DFT results

TiRh2Au6 (Immm) by DFT-r2SCAN (remark: doubtful: the cell and its end members may not have kept one structure) => mixing enthalpy with respect to I4/mmm TiRh8 and I4/mmm TiAu8 8.368 meV atom⁻¹